Computed values

HSE06 gives a (11-20) film of Pt2NiAg (about 8 Å thick, with Zn for the outermost Ag) a magnetic moment of 0.5 μB/atom.
PBEsol gives W substituting for As in Ag3AsO4 (P-43n, cubic) (1 in every 4 substituted) a mean density of states in a window of roughly ±0.4 eV centred on E_F of 0.053 states/eV per atom.
r2SCAN gives Pt substituting for Ru in TaRuRhNi (Pmmm, orthorhombic) (1 in every 8 substituted) a mean density of states in a window of roughly ±0.4 eV centred on E_F of 0.740 states/eV per atom.
PET-MAD-S 1.6 (machine-learned potential) predicts that a neutral Mo monovacancy (site 1 of 4) in TaMo7 (P4/mmm, tetragonal) (Ta-rich limit, 32-atom supercell) has a defect formation energy of 3.5 eV.